* bare InAs(110), surface As atom (bonded to 3 In, and to Al of the adsorbate; 0.2 Å below the adsorbate-free surface's top heavy atom; one of 2 alike) beside the adsorbed product of the step AlMe3 → AlMe2* + Me*, coverage 0.64 per nm²: PBEsol ΔSCF on r2SCAN+rVV10 geometries (remark: its lab check passed, but had no case like this; the product may have lower forms) As 3d5/2 core-level shift with respect to the substrate line -0.03 eV
* bare, unpassivated (110) GaAs, surface As atom (bonded to H and 3 Ga; 0.4 Å below the adsorbate-free surface's top heavy atom) beside the adsorbed product of the step H2 → H* + H* (H2 dissociates at a bond to H), areal coverage of 0.74 per square nanometer: PBEsol ΔSCF on r2SCAN+rVV10 geometries (remark: its lab check passed, but had no case like this; the product may have lower forms) As 3d5/2 core-level shift with respect to the substrate line 0.61 eV